First-principles data

[r2SCAN ΔSCF on r2SCAN+rVV10 geometries] a-InGaZnO₄ with OH coverage of 6.9 nm⁻², C atom (in C5HF6O2; bonded to H and 2 C) of reacted hexafluoroacetylacetone (enol) (split into C5HF6O2 (on Ga) and H (on O)), θ = 0.86 nm⁻² (remark: its lab check passed, but had no case like this; one small patch, and a learned potential made the glass; the surface is metastable, as it has a lower form; other products may be lower; less sure, as electrons probably drifted into a level that the hole pulls down): binding energy Eb of the carbon 1s level with respect to the vacuum level of the surface without adsorbates (calibrated to one measured line) = 290.12 eV
[harmonic transition-state theory on rev-vdW-DF2] CH₃CH(CH₃)NC(CH₂)NC(CH₃)CH₃* → CH₃CH(CH₂)NC(CH₂)NC(CH₃)CH₃* + H* on Ni/Si-terminated NiSi(111) (remark: this method missed its lab check on barriers): log10 of the rate constant of the forward reaction in s⁻¹ at 200 °C = -4.2, log10 of the rate constant of the forward reaction in s⁻¹ at 300 °C = -1.2, log10 of the rate constant of the forward reaction in s⁻¹ at 400 °C = 0.9
[r2SCAN+rVV10//rev-vdW-DF2] formation of Al(N(CH₃)₂)Br* and Br* from Al(N(CH₃)₂)Br₂* on the Al₃Ta(110) surface terminated by aluminum (remark: the same calculation in rev-vdW-DF2 missed its lab check): activation energy from the adsorbed reactant = 0.56 eV, apparent activation energy relative to the gas-phase reactant = -2.42 eV
[harmonic transition-state theory on optB88-vdW//rev-vdW-DF2] the reaction Ru(PF2)(PF3)* → Ru(PF3)* + PF2* on Ru(0001) (remark: the same calculation in rev-vdW-DF2 missed its lab check on barriers): log10 of the rate constant of the forward reaction in s⁻¹ at 200 °C = 5.1, log10 of the rate constant of the forward reaction in s⁻¹ at 300 °C = 6.5, log10 of the rate constant of the forward reaction in s⁻¹ at 400 °C = 7.5